Computed values

Compound, Symmetry, Functional, Result
Tl4TiO4, I4_1/a, r2SCAN+rVV10, volumetric mass density 7.53 g/cm3; cohesive energy Ec 4.41 eV/atom
LiAgB2S4, I-4, DFT-r2SCAN, volumetric mass density 3.54 g/cm3; E_hull (compound itself excluded from the hull) 32 meV/atom; cohesive energy Ec 4.20 eV/atom